Simulation summary

compound  case  functional  remark  result
ligand-loss step Al(CH₃CH(CH₂)CH₃)3I(ad) → Al(CH₃CH(CH₂)CH₃)2I(ad) + CH₃CH(CH₂)CH₃(ad) on the Al-terminated Al₃Ti(110) slab  -  rev-vdW-DF2  this method puts whole depositions too far uphill  reaction energy (each species adsorbed separately) -0.33 eV
amorphous SiO2 with 4.1 OH per nm²  reaction [C4H7O2]* + Hf(NMe2)4 → NMe2* + [C4H7O2]Hf(NMe2)3 (Hf(NMe2)4 = tetrakis(dimethylamido)hafnium) at a full inhibitor layer of butanoic acid (bound by nPrCOOH + OH* → C4H7O2* + H2O; 3.4 per nm²), less one molecule per cell,, 1.45 nm² cell  rev-vdW-DF2//r2SCAN+rVV10  not checked against measurements; one patch of a glass that a learned potential made; the slab has a lower form  reaction energy (from the separated reactants to the separated products) -0.42 eV
bond scission in CCHCH₂CCCHCHC* to give CCH₂CHC* and CCHCHC* on Ru(0001) with a pre-existing CN adlayer of density 2.0 nm⁻²  1.02 nm² cell  optB88-vdW//rev-vdW-DF2  not checked against measurements; close to its periodic image, so may depend on the cell's size  reaction energy (each species adsorbed separately) -0.41 eV
the reaction CH2CHCHC* → CHCHCHC* + H* on Mo(110)  -  r2SCAN+rVV10//rev-vdW-DF2  not checked against measurements  reaction energy (each species adsorbed separately) -0.69 eV